{"formula": "amorphous multicomponent oxide with In, Ga and Zn cations in a mole ratio of 1:1:4", "case": "Zn atom (bonded to 4 O at 1.89 to 2.07 Å), defect-free, quenched sample 5", "xc": "r2SCAN", "remark": "such values missed their lab check; a learned potential made the glass", "QCC C_Q for Zn-67 [MHz]": -18.9, "EFG asymmetry parameter η": 0.57}
{"formula": "Ga on Hf's site near the interface of amorphous HfO2 on amorphous In3GaZn2O8", "case": "1.9 Å into the amorphous HfO2 from interface 1, at a site bonded to 8 O", "xc": "TASK", "remark": "one site in one model; shallow levels aren't counted; includes a wider rearrangement of the stack", "stable charge state at the VBM of amorphous In3GaZn2O8 [e]": 1, "stable charge state at the CBM of amorphous In3GaZn2O8 [e]": -1}
{"formula": "wurtzite AlN", "sg": "No. 186", "case": "complex formed by a Hf atom occupying an Al lattice site and an Y atom occupying an Al lattice site, in its lowest form at each charge", "xc": "r2SCAN", "remark": "not checked against measurements", "P_min (q = -1, E_F at VBM), lowest principal value of the elastic dipole tensor P_ij (P > 0 for expansion) [eV]": 15.5, "P_2 (principal elastic dipole components ordered P_1 ≤ P_2 ≤ P_3, positive = expansive), q = -1, E_F = E_VBM [eV]": 38.3, "P_max(q = -1, E_F = E_VBM), largest eigenvalue of the elastic dipole tensor (positive = expansion) [eV]": 38.6}
{"formula": "CH2CH2OH adsorbed on Ru(0001) precovered with 2.9 PF3 per nm²", "case": "1.02 nm² cell", "xc": "rev-vdW-DF2", "remark": "this method missed its lab check on clean surfaces", "E_form (ref. CH4(g), H2O(g), H2(g)) [eV]": 1.07, "weakening of adsorption relative to the clean surface (positive if weaker) [eV]": -0.12}
{"formula": "additional C atom in a-TaC", "case": "in one cell, at the most stable site, with nearby atoms Ta 2.13, Ta 2.15, Ta 2.19, Ta 2.20, Ta 2.36 Å away, without zero-point energy", "xc": "RPBE on rescaled r²SCAN geometries", "remark": "not checked against measurements; the glass itself settled at a site, which makes this unsure; a cell of the glass isn't fully settled; a most stable site has a host atom moved to another place, and a lower one may have been missed; a learned potential made the glass", "ΔE_sol per atom at the most stable site, referenced to diamond [eV]": -0.86}
{"formula": "Q³ α-cristobalite SiO2(101) surface (4.9 SiOH nm⁻²)", "case": "band of the C-H stretch of CH bonded to two C and Hf (5 modes per cell) at the reacting site before the step O-Hf(C5H5)(OH)2* + H2O → O-Hf(OH)3* + CpH (earlier: HfCp(NMe2)3 binds at O-H and loses NMe2 as HNMe2, then H2O replaces the grafted group's NMe2 with OH, releasing HNMe2 (twice)), 1.6 nm² cell", "xc": "PBEsol", "remark": "such values missed their lab check in r2SCAN+rVV10", "ω_harm (intensity-weighted mean) [1/cm]": 3147}
{"formula": "cubic Y2O3", "sg": "Ia-3", "case": "Zr on Y's site next to a vacancy of Y, in its lowest form at each charge", "xc": "r2SCAN", "remark": "not checked against measurements", "relaxation volume (charge state -2, electron reservoir at the VBM) [Å³]": 3.1, "relaxation volume ΔV_rel of the -2 charge state, Fermi energy at the conduction band edge [Å³]": -5.6, "lower bound over defect orientations of the formation energy change per unit tensile biaxial strain in the (001) plane, charge -2, Fermi level at VBM [meV/%]": -57, "max. slope of formation energy vs. (001) biaxial tensile strain across orientational variants of the defect, q = -2, E_F = VBM [meV/%]": -6, "dE_f/dε for uniaxial stress ∥ [110] (ε > 0 in tension, q = -2, E_F = E_VBM, min. over orientations) [meV/%]": -62, "maximum strain derivative of the defect formation energy over orientations, uniaxial tension along [110], charge state -2, Fermi level at the VBM [meV/%]": 44}
{"formula": "beta-Ga2O3", "case": "Rh atom occupying a Ga lattice site, on the Ga site with 6 O neighbours at a mean 2.00 Å, net spin 2 μB at charge +2 and 1 μB at charge +1", "xc": "HSE06", "remark": "such energies were too low in their lab check", "E_em for electron capture at q = +2 (vertical, if radiative) [eV]": 3.16}
{"formula": "clean monoclinic ZrO2(-111) surface", "case": "C atom (in C2H5; bonded to 2 H and C, and to Zr of the surface; C-C 1.52 Å, C-surface Zr 2.27 Å) of the adsorbed product of the step ZnEt* → Zn* + Et* (earlier: ZnEt2 dissociates at its bond to Et), coverage 0.75 per nm²", "xc": "PBEsol ΔSCF on r²SCAN+rVV10 geometries", "remark": "its lab check passed, but had no case like this; the product may have lower forms", "C 1s binding energy (referenced to the vacuum level of the adsorbate-free surface, calibrated to one measured line) [eV]": 287.74}
{"formula": "amorphous Al2O3/amorphous In3GaZn2O8 heterostructure", "case": "Al atom (bonded to 5 O at 1.80 to 2.01 Å; 3.2 Å from the defect's centre; 1.8 Å into the amorphous Al2O3 from the interface) at an O vacancy (charge +2; 2.1 Å into the amorphous Al2O3 from the interface) in a stack", "xc": "r²SCAN ΔSCF on HSE06 geometries", "remark": "atoms' shifts narrowly missed their lab check; one small model of the interface; includes a wider rearrangement of the stack; atoms move off their sites; the frozen core made Al's shifts 12% off in test molecules", "Al 2p BE shift (reference: mean peak position inside the amorphous Al2O3, defect absent) [eV]": 0.66}
{"formula": "clean rutile SnO2(110) surface", "case": "etch step *OH + *OH → *O + H2O(g) (H2O forming from OH and a neighbouring OH; once the site has reacted with 2 HCl), 1.29 nm² cell", "xc": "rev-vdW-DF2//r²SCAN+rVV10", "remark": "not checked against measurements; a better way to the gas may need less; sensitive to the slab's thickness; the initial surface may have a lower form", "max(E_later − E_earlier) over all pairs of states on the reaction pathway, desorption included [eV]": 3.20}
{"formula": "Pd2Si", "sg": "No. 189", "case": "V_Pd–He complex, the lowest of the inequivalent Pd sites, He next to 5 Si and 12 Pd, including the vacancy's formation, He taken from He gas, removed Pd referred to the pure element", "xc": "r²SCAN+rVV10 on rescaled r²SCAN geometries", "remark": "not checked against measurements", "heat of solution without zero-point correction [eV]": 2.54, "dissolution energy with r2SCAN zero-point correction [eV]": 2.62}
{"formula": "lattice diffusion of Au in Ir", "xc": "RPBE", "remark": "the same calculation in r2SCAN missed its lab check", "energy of substitutional Au relative to the lowest-energy Au configuration there [eV]": 0.00, "relative stability of the Au_Ir–V_Ir pair (energy above the most stable Au state there) [eV]": 1.25}
{"formula": "amorphous multicomponent oxide with In, Ga and Zn cations in a mole ratio of 1:3:6", "case": "Zn atom (bonded to 4 O; 3.13 Å from the defect) at interstitial H (charge -1; as a hydroxyl; nearest metals Zn at 2.4 Å, Zn at 2.4 Å, Ga at 2.6 Å, In at 2.7 Å and Ga at 3.0 Å)", "xc": "r2SCAN", "remark": "not checked against measurements; a learned potential made the glass; metals trap two of the electrons, and in HSE06 such forms are almost never as stable as charge +1; includes a lasting rearrangement of the glass; without the cell's charged background, about 0.2 eV higher per unit of positive charge; with the core hole its sign may differ", "ΔE_B(Zn 1s, initial state) with respect to the pristine-film Zn average [eV]": 0.18, "Zn 1s BE shift (initial state only, same atom, defective minus pristine) [eV]": -0.26}
{"formula": "a-GaZnO (Ga:Zn = 1:1)", "case": "O atom (bonded to 1 Ga and 2 Zn at 1.86 to 1.94 Å), defect-free, quenched sample 8", "xc": "r2SCAN", "remark": "such values missed their lab check; a learned potential made the glass", "¹⁷O NMR quadrupolar coupling parameter C_Q [MHz]": 3.43, "EFG asymmetry parameter η": 0.32}
{"formula": "Si3Ge:Mg (P-4m2, [Mg] = 7.5×10²⁰ cm⁻³, 2.08% of Si sites)", "case": "ordered alloy, periodic array of neutral dopants, site beside 2 Si and 2 Ge, at the undoped r2SCAN lattice, site symmetry mm2, no spin-orbit coupling", "xc": "r2SCAN", "remark": "not checked against measurements; its carriers are neither clearly free nor bound", "energy of the conduction-band valley on the Γ→Z line at 0.33 of its length relative to the CB minimum, undoped host [eV]": 0.189, "change in the conduction valley energy at 0.33 of the Γ→Z path relative to the band edge due to doping [eV]": 0.012}
{"formula": "amorphous phase of InGaZnO4 (270 K/ps quench)", "case": "O atom (bonded to 2 In and 1 Zn; to 2 In and 2 Zn without the defect; 2.32 Å from the defect) at an O vacancy with one H 4.0 Å away (charge -1; as H on metal; the missing O was bonded to 2 In and 1 Ga; the metals nearest to the vacant site are Zn at 1.7 Å, In at 2.0 Å, In at 2.5 Å, Zn at 3.0 Å and Ga at 3.5 Å)", "xc": "r2SCAN", "remark": "not checked against measurements; a learned potential made the glass; it may ionize in a larger cell; metals trap two of the electrons, and in HSE06 such forms are almost never as stable as charge +1; without the cell's charged background, about 0.2 eV higher per unit of positive charge; with the core hole its sign may differ", "ΔE_B(O 1s, initial state) with respect to the pristine-film O average [eV]": -0.32, "O 1s BE shift (initial state only, same atom, defective minus pristine) [eV]": 0.25}
{"formula": "reaction Rh(hfac)(CO)2* → Rh(CO)2* + hfac* on Rh(111) precovered with 15.9 Zn per nm²", "case": "1.57 nm² cell, hfac: hexafluoroacetylacetonate", "xc": "harmonic transition-state theory on RPBE//rev-vdW-DF2", "remark": "may be too fast, as any rise to the separated fragments isn't counted; the reactant is unbound in this method, so this means little", "lg(k_fwd/s⁻¹) at 200 °C": 8.4, "lg(k_fwd/s⁻¹) at 300 °C": 9.4, "lg(k_fwd/s⁻¹) at 400 °C": 10.0}
{"formula": "amorphous multicomponent oxide with In, Ga and Zn cations in a mole ratio of 2:1:1", "case": "Zn atom (bonded to 4 O; to 5 O without the defect; 2.92 Å from the defect) at an O vacancy (charge +2; the missing O was bonded to 3 In and 1 Zn; nearest metals In at 2.2 Å, In at 2.4 Å, In at 2.4 Å, Zn at 2.9 Å and Ga at 3.5 Å)", "xc": "r2SCAN", "remark": "not checked against measurements; a learned potential made the glass; includes a lasting rearrangement of the glass; without the cell's charged background, about 0.2 eV higher per unit of positive charge; with the core hole its sign may differ", "ΔE_B(Zn 1s, initial state) with respect to the pristine-film Zn average [eV]": -0.22, "Zn 1s BE shift (initial state only, same atom, defective minus pristine) [eV]": 0.20}
{"formula": "wurtzite GaN", "sg": "No. 186", "case": "complex formed by a F atom occupying a N lattice site and a Mg atom occupying a Ga lattice site, charge 0, spin 1/2, about C1 symmetry, nucleus: N with 4 Ga at 1.93 to 1.95 Å, 1.95 Å from the atom with the most spin", "xc": "r²SCAN on HSE06 geometries", "remark": "this charge is never the stable one", "¹⁴N nuclear quadrupole coupling constant [MHz]": -0.11, "N↑ − N↓ in the atom's Voronoi cell [electrons]": 0.080}
{"formula": "h-BN", "sg": "P63/mmc", "case": "B on N's site next to N on B's site, at the measured lattice, charge +1, spin 1/2, about Cs symmetry, nucleus: B with 3 N at 1.39 to 1.55 Å, 2.45 Å from the atom with the most spin", "xc": "r²SCAN on HSE06 geometries", "¹¹B nuclear quadrupole coupling eQV_zz/h [MHz]": 3.38, "N↑ − N↓ in the atom's Voronoi cell [electrons]": 0.009}
{"formula": "(2×1)-reconstructed Si(100) carrying one F on every dimer atom", "case": "etch step (*Si)SiF3 + Cl(g) → *Si• + SiClF3(g) (Cl• breaking the last Si-Si back bond; once the site has reacted with 2 F2), 1.18 nm² cell", "xc": "HSE06-D3(BJ)//r²SCAN+rVV10", "remark": "not checked against measurements; without the halogen atom's spin-orbit coupling", "E_ads before reaction (negative = bound) [eV]": -0.12, "ΔE_rxn (separated reactants → separated products) [eV]": -2.35}
{"formula": "adsorbate-free GaP(110)", "case": "reaction Mg(C5H5)2(g) → MgC5H5* + C5H5* (dissociative adsorption; MgC5H5 goes to the Ga atom and C5H5 to the P atom) at two top atoms that face each other across a trough (bare Ga and bare P), 1.25 nm² cell", "xc": "r²SCAN+rVV10", "Mg-Ga distance in the product between the atoms that were meant to bond [Å]": 3.17, "length of the newly formed C-P bond in the product [Å]": 1.94}
{"formula": "TiSi2", "sg": "No. 63", "case": "vacancy-mediated migration of Co, on Si's site, paired with a vacancy of Si, axes a < c < b, rich limits set by the pure elements or spontaneous vacancies, ignoring other compounds", "xc": "RPBE on r²SCAN geometries", "remark": "the same calculation in r2SCAN missed its lab check; diffusion in real samples may be far faster", "activation energy of diffusion with equilibrium vacancies, Ti-rich [eV]": 1.31, "activation energy of diffusion with equilibrium vacancies, Si-rich [eV]": 2.00}